We ran HSE06 on r2SCAN geometries on an O atom (bonded to 3 In and 1 Zn at 2.08 to 2.21 Å) in amorphous InGaZnO4 (a-InGaZnO4) (defect-free, quenched sample 5) (remark: such values missed their lab check; a learned potential made the glass) and found that its quadrupole coupling C_Q of ¹⁷O is 3.38 MHz.